rVV10 predicts that neutral Va_Ta in trigonal TaPt2S3Se3 (P3m1, No. 156) (36-atom cell) has a density of states within about 0.4 eV of the Fermi energy of 0.281 states/eV per atom. DFT (PBEsol) gives S_Se (next to 2 Ga and 2 In) in rhombohedral ordered In1.5Ga1.5Se4 (R-3m, No. 166) (1 in 16) a density of states within about 0.4 eV of the Fermi energy of 0.268 states/eV per atom. DFT (PBEsol) predicts that Zr_Ti (10-fold site) in monoclinic Ti3Bi (C2/c, No. 15) (1 in 24) has a density of states within about 0.4 eV of the Fermi energy of 1.061 states/eV per atom. DFT (PBEsol) predicts that Pt substituting for Ti (15-fold site) in Ti5Si3 (P63/mcm) (1 in 20) has a density of states within about 0.4 eV of the Fermi energy of 0.735 states/eV per atom. optB88-vdW gives cubic NbV2 (Fd-3m, No. 227) a density of states within about 0.4 eV of the Fermi energy of 1.291 states/eV per atom. r²SCAN-L gives C15b-type YbCu4In a density of states within about 0.4 eV of the Fermi energy of 0.456 states/eV per atom. DFT (r2SCAN) gives Y_Hf (site 2 of 2) in hexagonal Hf4GaGeC2 (P-6m2, No. 187) (1 in 16) a density of states within about 0.4 eV of the Fermi energy of 0.296 states/eV per atom. hybrid DFT (HSE06) gives tetragonal CrCuAl (P4/nmm, No. 129) a density of states within about 0.4 eV of the Fermi energy of 0.261 states/eV per atom. N12 predicts that orthorhombic Mg5Rh6Bi (Cmmm, No. 65) has a density of states within about 0.4 eV of the Fermi energy of 0.409 states/eV per atom. r²SCAN+rVV10 predicts that neutral Ti_i in monoclinic Ti2Se3 (P21/m, No. 11) (30-atom cell) has a density of states within about 0.4 eV of the Fermi energy of 0.726 states/eV per atom. DFT (r2SCAN) predicts that Ru_Co in orthorhombic CoNiSi4 (Pmmn, No. 59) (1 in 4) has a density of states within about 0.4 eV of the Fermi energy of 0.217 states/eV per atom. DFT (r2SCAN) predicts that Sn_Ga (site 2 of 2) in tetragonal Rh4CuZnGa2 (P4/mmm, No. 123) (1 in 8) has a density of states within about 0.4 eV of the Fermi energy of 0.555 states/eV per atom. hybrid DFT (HSE06) predicts that neutral Va_La (13-fold site) in trigonal La9In3O2 (P-3m1, No. 164) (28-atom cell) has a density of states within about 0.4 eV of the Fermi energy of 0.654 states/eV per atom. DFT (r2SCAN) predicts that neutral Cu_In in monoclinic TiCu9In2 (C2/m, No. 12) (36-atom cell) has a density of states within about 0.4 eV of the Fermi energy of 0.508 states/eV per atom. DFT (r2SCAN) gives Ga_Cu in cubic Au3Cu (Pm-3m, No. 221) (12.5% Ga) a density of states within about 0.4 eV of the Fermi energy of 0.294 states/eV per atom. BEEF-vdW gives CsCl-type IrAl a density of states within about 0.4 eV of the Fermi energy of 0.380 states/eV per atom. DFT (r2SCAN) gives monoclinic TaMo3Se4Te4 (Cm, No. 8) a density of states within about 0.4 eV of the Fermi energy of 0.325 states/eV per atom. r²SCAN+SOC gives Lu_La (next to 10 Mg and 3 Pd) in orthorhombic Mg4La2PtPd (Amm2, No. 38) (1 in 6) a density of states within about 0.4 eV of the Fermi energy of 0.530 states/eV per atom. hybrid DFT (HSE06) gives neutral Ge_i in monoclinic Sc4GeCBi (P21/m, No. 11) (28-atom cell) a density of states within about 0.4 eV of the Fermi energy of 0.346 states/eV per atom. DFT (PBEsol) gives Nb4W2SiGe3 (Amm2) a density of states within about 0.4 eV of the Fermi energy of 0.607 states/eV per atom, a polycrystalline shear modulus in the Voigt-Reuss-Hill approximation of 111.7 GPa, an isotropic Young's modulus in the Voigt–Reuss–Hill (VRH) scheme of 285.3 GPa, a largest normal-mode wavenumber at the simulation cell's Brillouin-zone center of 415.4 1/cm, a mixing energy relative to Nb2WSi2 and Nb2WGe2 in the P4/mbm structure of -0.026 meV per atom and a polycrystalline Poisson's ratio ν (Hill average) of 0.277. DFT (r2SCAN) gives Br_Cl in tetragonal BaBi4O6Cl2 (I4/mmm, No. 139) (1 in 4) a density of states within about 0.4 eV of the Fermi energy of 0.123 states/eV per atom. r²SCAN+SOC predicts that Pt3Al (P4/mbm) has a density of states within about 0.4 eV of the Fermi energy of 0.517 states/eV per atom. DFT (r2SCAN) gives cubic TaMnCo2 (Fm-3m, No. 225) a density of states within about 0.4 eV of the Fermi energy of 0.433 states/eV per atom, a near-EF spin polarization of 75.18 % and a largest on-site spin moment of 3.650 μ_B. hybrid DFT (HSE06) gives Li_Mg in hexagonal Mg3Y3Cu2Ga (P-62m, No. 189) (1 in 9) a density of states within about 0.4 eV of the Fermi energy of 0.571 states/eV per atom.